Calculated properties

r²SCAN run on Sr3Al3NbSi2O14 (P321), at 600 K finished: lattice thermal conductivity (a) = 1.6 W/(m K), lattice thermal conductivity (b) = 1.6 W/(m K), lattice thermal conductivity (c) = 2.0 W/(m K)